alpha-manganese monotelluride (space group P6$_{3}$/mmc)
functional: r2SCAN+rVV10
ΔE$_{f}$: -0.6 eV per atom
observed: formation enthalpy = -26.6 kcal/mol (298 K, calorimetry)

rhombohedral strontium nitride fluoride (space group R3m)
functional: r2SCAN
ΔE$_{f}$: -2.0 eV per atom

monoclinic C$_{2}$H$_{12}$F$_{4}$N$_{2}$O$_{2}$V (space group P2$_{1}$)
functional: r2SCAN+U+rVV10
ΔE$_{f}$: -1.1 eV per atom

Li2Pd3P (space group R-3m)
functional: r2SCAN
ΔE$_{f}$: -0.6 eV per atom

orthorhombic Cu$_{3}$Dy$_{2}$CsS$_{5}$ (space group Cmcm)
functional: r2SCAN
ΔE$_{f}$: -1.5 eV per atom

hexagonal In$_{3}$AuPt$_{2}$Y$_{3}$ (space group P-62m)
functional: r2SCAN
ΔE$_{f}$: -1.0 eV per atom

monoclinic Al$_{2}$Zn$_{3}$Ag$_{3}$ (space group C2/m)
functional: r2SCAN
ΔE$_{f}$: 0.0 eV per atom

orthorhombic MoTh$_{3}$N$_{6}$ (space group Cmc2$_{1}$)
functional: r2SCAN
ΔE$_{f}$: -1.6 eV per atom

monoclinic NaK$_{2}$As$_{2}$ (space group C2/c)
functional: r2SCAN+rVV10
ΔE$_{f}$: -0.5 eV per atom

rhombohedral BaNa$_{2}$Rb$_{2}$Sb$_{2}$ (space group R-3m)
functional: r2SCAN+rVV10
ΔE$_{f}$: -0.8 eV per atom

tetragonal Cu$_{2}$RbF$_{4}$ (space group I4$_{1}$/a)
functional: r2SCAN
ΔE$_{f}$: -2.0 eV per atom

rhombohedral GeWF$_{6}$ (space group R-3)
functional: r2SCAN+U
ΔE$_{f}$: -2.4 eV per atom

tetragonal CuPd$_{6}$Fe (space group P4/mmm)
functional: r2SCAN
ΔE$_{f}$: -0.1 eV per atom

orthorhombic Ag$_{4}$SbS$_{4}$ (space group Cmcm)
functional: r2SCAN
ΔE$_{f}$: -0.1 eV per atom

monoclinic RhSc$_{2}$Na$_{2}$O$_{6}$ (space group C2/m)
functional: r2SCAN
ΔE$_{f}$: -2.5 eV per atom

orthorhombic In$_{4}$Pd$_{2}$YLa (space group Amm2)
functional: r2SCAN
ΔE$_{f}$: -0.8 eV per atom

orthorhombic ReTm$_{2}$B$_{6}$ (space group Pbam)
functional: r2SCAN
ΔE$_{f}$: -0.8 eV per atom

monoclinic Mn$_{2}$NaCl$_{6}$ (space group C2/m)
functional: r2SCAN+U
ΔE$_{f}$: -1.6 eV per atom

monoclinic InCoZr$_{3}$ (space group C2/m)
functional: r2SCAN
ΔE$_{f}$: -0.2 eV per atom

orthorhombic RbCH$_{4}$ (space group Pnma)
functional: r2SCAN+rVV10
ΔE$_{f}$: -0.2 eV per atom

Ca2Au6Sn (space group P-3m1)
functional: r2SCAN
ΔE$_{f}$: -0.6 eV per atom

W3MoTe2Se6 (space group P-6m2)
functional: r2SCAN+rVV10
ΔE$_{f}$: -0.5 eV per atom

Sr2Ni5Ge4 (space group Fmmm)
functional: r2SCAN
ΔE$_{f}$: -0.4 eV per atom

monoclinic Rh$_{2}$Eu$_{5}$ (space group C2/c)
functional: r2SCAN
ΔE$_{f}$: -0.4 eV per atom

triclinic AlPdAg$_{2}$F$_{6}$ (space group P-1)
functional: r2SCAN
ΔE$_{f}$: -2.2 eV per atom

monoclinic SnLa$_{4}$AsS$_{2}$ (space group P2/m)
functional: r2SCAN+rVV10
ΔE$_{f}$: -1.9 eV per atom

orthorhombic CuCl$_{2}$·2H$_{2}$O (space group Pmna)
functional: r2SCAN+U+rVV10
ΔE$_{f}$: -1.0 eV per atom
observed: formation enthalpy = -821 kJ/mol for CuCl2(H2O)2 (298 K)

orthorhombic RhTa$_{2}$Ti$_{3}$ (space group Cmmm)
functional: r2SCAN
ΔE$_{f}$: -0.2 eV per atom

tetragonal BiNa$_{2}$SbSe$_{4}$ (space group I-4m2)
functional: r2SCAN+rVV10
ΔE$_{f}$: -0.8 eV per atom

NaSbBr4 (space group C2)
functional: r2SCAN+rVV10
ΔE$_{f}$: -1.0 eV per atom

orthorhombic InBiTe (space group Pnma)
functional: r2SCAN+rVV10
ΔE$_{f}$: -0.3 eV per atom

tetragonal AlGa$_{2}$Y$_{5}$ (space group I4/mcm)
functional: r2SCAN
ΔE$_{f}$: -0.5 eV per atom